Computed values

Q: What does r2SCAN give for Rh4BaGe4 (I4/m) (without spin polarization)?
A: The average volume per atom is 20.7 Å^3/atom.

Task: estimate the PBE result for LiLaPtSn (P63mc).
Answer: magnetic moment 0.00 μ_B/atom

Q: What does HSE06+D3 give for CsBHBr3 (P2_1/c)?
A: The calculated electronic band gap is 6.02 eV.

Q: What does r2SCAN give for GdPtCu3Be (R3m)?
A: The D_calc is 10.95 g/cm^3, the signed distance to the hull of all other phases (positive above) is 96 meV/atom, the cohesive energy (E_coh) is 4.57 eV/atom and the DOS at EF is 0.32 per eV per atom.

Task: estimate the r2SCAN+rVV10 result for Mn3Sr2P2S2 (P4/nmm).
Answer: average volume per atom 22.0 Å^3/atom

Task: estimate the r2SCAN result for ThOsTe (F-43m).
Answer: magnetic moment 0.00 μ_B/atom

Task: estimate the PBEsol result for Be3CuNa2P3 (P6_3mc).
Answer: calculated electronic band gap 0.14 eV

Task: estimate the r2SCAN+U+rVV10 result for MnK2Cl3 (C2/m).
Answer: average volume per atom 30.1 Å^3/atom

Q: What does HSE06 give for LaK3P6 (R-3c)?
A: The calculated electronic band gap is 0.87 eV.

Q: What does PBE give for C15 Fe2Hf?
A: The largest local moment is 1.90 Bohr magnetons, the μ0M is 0.87 T, the spin polarization ratio at the Fermi energy (absolute value) is 5 % and the ferromagnetic stabilization energy relative to the lowest competing magnetic order is 85 meV per magnetic atom.
Experimentally, it has a saturation moment per atom of 0.973 μB (MgCu2 type).

Q: What does r2SCAN+U give for wolframite InTaO4 (P2/c)?
A: The formation energy per atom is -2.73 eV/atom.

Task: estimate the r2SCAN+rVV10 result for CrPSe3 (C2/m).
Answer: magnetic moment 0.65 μ_B/atom

Task: estimate the r2SCAN result for Co2MnB (Pnma).
Answer: largest local moment 3.04 Bohr magnetons, μ0M 1.76 T and spin polarization ratio at the Fermi energy (absolute value) 42 %

Task: estimate the PBE result for AuYH2 (P3m1).
Answer: magnetic moment 0.00 μ_B/atom

Task: estimate the r2SCAN+rVV10 result for W3O4Cl8 (P1).
Answer: calculated electronic band gap 0.73 eV

Q: What does r2SCAN+rVV10 give for InCuLa2Se3S2 (Cmc2_1)?
A: The magnetic moment is 0.00 μ_B/atom.